DFT results

Task: estimate the PET-OMat-S (machine-learned potential) result for V$_\text{P}$ (q = 0) in B$_6$N$_5$P in Pmm2, #25 (48-atom cell, from the pure elements).
Answer: defect formation energy -0.2 eV

Task: estimate the r²SCAN result for V$_\text{Ba}$ (q = 0) in langasite Ba$_3$Fe$_3$Si$_2$TaO$_{14}$ (46-atom cell, from the pure elements) (remark: not the ground state; doubtful).
Answer: defect formation energy 9.4 eV

Q: What does PBEsol give for Xe$_\text{i}$ (q = 0) in CaCsN$_3$O$_6$ in R3, #146 (44-atom cell, from the pure elements)?
A: The defect formation energy is 2.4 eV.

Task: estimate the PET-OMat-S (machine-learned potential) result for V$_\text{As}$ (q = 0) (site 1 of 2) in Y$_8$GeAs$_4$S$_3$ in R$\bar{3}$m, #166 (32-atom cell, from the pure elements).
Answer: defect formation energy 3.6 eV

Q: What does r²SCAN give for V$_\text{W}$ (q = 0) in W-Al compound W$_2$Al$_5$ in P4/mbm, #127 (42-atom cell, W-rich)?
A: The defect formation energy is 1.3 eV.

Q: What does MS-PBEl give for Zn$_\text{Pt}$ (q = 0) in Sc-Pt-Zn compound ScPt$_2$Zn$_3$ in P6/mmm, #191 (36-atom cell, from the pure elements) (remark: doubtful: it includes the strain energy of another functional's geometry)?
A: The defect formation energy is 0.8 eV.

Task: estimate the HSE06+D3(BJ) result for V$_\text{Te}$ (q = 0) (6-fold site) in BiSb$_2$Te$_4$ in R$\bar{3}$m, #166 (28-atom cell, from the pure elements) (remark: doubtful: it includes the strain energy of another functional's geometry).
Answer: defect formation energy 0.1 eV

Q: What does PBEsol give for V$_\text{Mo}$ (q = 0) (15-fold site) in Mo-Cr compound Mo$_4$Cr$_3$ in P6/mmm, #191 (28-atom cell, Cr-rich)?
A: The defect formation energy is 4.1 eV.

Q: What does HSE06 give for a neutral Ni vacancy (9-fold site) in Sc3Ni2In4 in P-6 (27-atom cell, from the pure elements) (remark: doubtful: it includes the strain energy of another functional's geometry)?
A: The defect formation energy is 1.7 eV.

Task: estimate the r²SCAN result for V$_\text{Te}$ (q = 0) (next to 3 La, 2 Sc and 1 Y) in La$_3$Y$_2$ScTe$_6$ (lanthanum yttrium scandium telluride) in C2/m, #12 (36-atom cell, from the pure elements).
Answer: defect formation energy 4.1 eV

Q: What does HSE06 give for O$_\text{i}$ (q = 0) in Ta-W compound Ta$_8$W in I4/mmm, #139 (27-atom cell, W-rich) (remark: doubtful: it includes the strain energy of another functional's geometry)?
A: The defect formation energy is -3.2 eV.

Q: What does PBEsol give for V$_\text{Ca}$ (q = 0) (site 2 of 2) in Ca$_3$As$_2$P in P$\bar{6}$2m, #189 (36-atom cell, from the pure elements)?
A: The defect formation energy is 4.0 eV.

Q: What does PBEsol give for a neutral Y-on-Fe antisite in Y3Fe4Si4 in I-43m (33-atom cell, from the pure elements)?
A: The defect formation energy is 3.4 eV.

Q: What does r²SCAN+SOC give for a neutral Si vacancy (site 1 of 3) in TiRu6Si5 in C2/m (36-atom cell, from the pure elements) (remark: doubtful: it includes the strain energy of another functional's geometry)?
A: The defect formation energy is 1.3 eV.

Task: estimate the PBEsol result for a neutral C vacancy (next to 6 Hf) in Hf3ZrC2Sn2 in P3m1 (32-atom cell, from the pure elements).
Answer: defect formation energy 3.3 eV

Task: estimate the PBEsol result for V$_\text{O}$ (q = 0) (5-fold site) in Sc$_4$O$_5$ (scandium oxide) in I4/m, #87 (36-atom cell, Sc-rich).
Answer: defect formation energy 0.6 eV

Q: What does r²SCAN+SOC give for a neutral Te vacancy in a sheet of NbMo2Se4Te2 (27-atom cell, from the pure elements) (remark: doubtful: it includes the strain energy of another functional's geometry)?
A: The defect formation energy is 1.9 eV.

Q: What does HSE06 give for V$_\text{F}$ (q = 0) in HfAsO$_4$F in C2/m, #12 (28-atom cell, from the pure elements)?
A: The defect formation energy is 5.1 eV.

Task: estimate the PBEsol result for W$_\text{Ti}$ (q = 0) in WTi$_2$VO$_8$ (tungsten titanium vanadium oxide) in Cmmm, #65 (24-atom cell, from the pure elements) (remark: not the ground state; doubtful).
Answer: defect formation energy 3.6 eV

Task: estimate the r²SCAN result for V$_\text{Si}$ (q = 0) (next to 8 Mo and 2 Ta) in TaMo$_4$Si$_3$ (tantalum molybdenum silicide) in C2/c, #15 (32-atom cell, from the pure elements).
Answer: defect formation energy 3.1 eV

Task: estimate the PBEsol result for Ca$_\text{Pd}$ (q = 0) in Ca$_2$RhPdN (calcium rhodium palladium nitride) in P4/mmm, #123 (40-atom cell, from the pure elements).
Answer: defect formation energy 0.6 eV

Q: What does vdW-DF2 give for a neutral S vacancy (site 2 of 4) in HfSnS4 in P-3m1 (36-atom cell, from the pure elements) (remark: doubtful: it includes the strain energy of another functional's geometry)?
A: The defect formation energy is 4.1 eV.

Task: estimate the PBEsol result for V$_\text{Ge}$ (q = 0) (next to 1 Ge, 1 Si and 2 Sn) in Sn$_3$Ge$_3$Si$_4$ in Cm, #8 (30-atom cell, from the pure elements).
Answer: defect formation energy 1.8 eV

Task: estimate the r²SCAN+SOC result for V$_\text{In}$ (q = 0) (12-fold site) in La-Ru-In compound LaRuIn$_5$ in P4/mmm, #123 (28-atom cell, from the pure elements).
Answer: defect formation energy 1.7 eV

Task: estimate the MACE-MPA-0 (machine-learned potential) result for Sc$_\text{Y}$ (q = 0) in YSc$_2$O$_4$ (yttrium scandium oxide) in Cmcm, #63 (42-atom cell, from the pure elements).
Answer: defect formation energy 0.2 eV

Task: estimate the PET-OMat-S (machine-learned potential) result for Ge$_\text{Mo}$ (q = 0) in MoWGeSi$_3$ in P4mm, #99 (24-atom cell, from the pure elements).
Answer: defect formation energy 4.8 eV

Q: What does PBEsol give for V$_\text{S}$ (q = 0) (site 1 of 3) in Pb$_3$Mg$_2$S$_3$Se$_2$ in Cm, #8 (30-atom cell, from the pure elements)?
A: The defect formation energy is 2.7 eV.

Task: estimate the PET-OMAD-S (machine-learned potential) result for V$_\text{Zn}$ (q = 0) in Ba-Ca-Zn-Ga compound BaCaZn$_2$Ga$_2$ in P$\bar{3}$m1, #164 (24-atom cell, from the pure elements).
Answer: defect formation energy 1.0 eV

Q: What does SevenNet-l3i5 (machine-learned potential) give for a neutral O vacancy (site 2 of 3) in La6NO5 in C2/m (36-atom cell, from the pure elements)?
A: The defect formation energy is 5.8 eV.

Q: What does r²SCAN+D3(BJ)-ATM give for P$_\text{i}$ (q = 0) in La$_5$PSe$_4$ in I4/mmm, #139 (30-atom cell, from the pure elements)?
A: The defect formation energy is 1.2 eV.

Q: What does r²SCAN+rVV10 give for V$_\text{Lu}$ (q = 0) in a sheet of LuH$_2$Br (32-atom cell, from the pure elements)?
A: The defect formation energy is 6.8 eV.

Task: estimate the PBEsol result for V$_\text{Bi}$ (q = 0) in KBiSe$_2$ (potassium bismuth selenide) in R3m, #160 (28-atom cell, from the pure elements).
Answer: defect formation energy 4.3 eV